Computed values

Q: What does LDA give for KBa2InBr6 (space group R3) (remark: doubtful: it includes the strain energy of another functional's geometry)?
A: The formation energy is -2.0 eV/atom.

Q: What does HSE06+D3(BJ) give for ordered TaSe0.75S1.25 (space group Cm)?
A: The formation energy is -1.1 eV/atom.

Q: What does HSE06 give for RhPtZnGa (space group Pmmm)?
A: The formation energy is -0.8 eV/atom.

Task: estimate the PBEsol result for ordered ZnSe0.25Te0.75 (space group P3m1).
Answer: formation energy -0.4 eV/atom

Task: estimate the RPA@r²SCAN result for ordered W0.5Mo0.5Rh (space group P4/mmm).
Answer: formation energy -0.2 eV/atom

Q: What does SevenNet-l3i5 (machine-learned potential) give for YAuSi (space group P-6m2)?
A: The formation energy is -0.8 eV/atom.

Task: estimate the SCAN result for antifluorite Mg2Ge (space group Fm-3m).
Answer: formation energy -0.3 eV/atom
Experiment gives Mg2Ge (Fm-3m) a formation enthalpy of -115 kJ/mol (298 K, derived from thermodynamic data).

Q: What does HSE06 give for LaZn3Ga (space group I4mm)?
A: The formation energy is -0.5 eV/atom.

Q: What does PBEsol give for ScGe2SbSe5 (space group Cm)?
A: The formation energy is -0.6 eV/atom.

Q: What does HSE06 give for Ti2MoPd (space group P4/mmm)?
A: The formation energy is -0.5 eV/atom.

Q: What does SG4 give for Zn2SnSeS3 (space group Cm)?
A: The formation energy is -0.5 eV/atom.

Task: estimate the r²SCAN+rVV10 result for In6Al2O (space group Fm-3m).
Answer: formation energy 0.0 eV/atom

Task: estimate the HSE06 result for LaSbAs2O8 (space group I-4).
Answer: formation energy -1.8 eV/atom

Q: What does PBEsol give for MnCo2AgN (space group P4/mmm)?
A: The formation energy is 0.0 eV/atom.

Task: estimate the PBEsol result for Ti2C (space group P42/mnm).
Answer: formation energy -0.7 eV/atom

Task: estimate the BEEF-vdW result for TaCu3 (space group Fm-3m).
Answer: formation energy 0.2 eV/atom

Task: estimate the r²SCAN+rVV10 result for AlGa3GeO8 (space group Cm).
Answer: formation energy -2.3 eV/atom

Q: What does PET-MAD-S 1.6 (machine-learned potential) give for In2GaAl2As5 (space group I-4m2)?
A: The formation energy is -0.5 eV/atom.

Task: estimate the r2SCAN result for AgAuSn4Bi6 (space group P1).
Answer: formation energy 0.1 eV/atom

Task: estimate the r2SCAN result for PbCr2O6 (space group P-31m).
Answer: formation energy -1.7 eV/atom

Task: estimate the HSE06+D3(BJ) result for NbCdI4 (space group C2/m).
Answer: formation energy -0.7 eV/atom

Q: What does PBEsol give for Cs2Cd2SPo2 (space group C2/m)?
A: The formation energy is -0.7 eV/atom.

Task: estimate the PET-OMat-S+D3(BJ) (machine-learned potential) result for ordered InSbTe1.5S0.5Se (space group Pm).
Answer: formation energy -0.2 eV/atom

Q: What does MS2 give for SrMg2Si2 (space group I4/mmm) (remark: doubtful: it includes the strain energy of another functional's geometry)?
A: The formation energy is -0.3 eV/atom.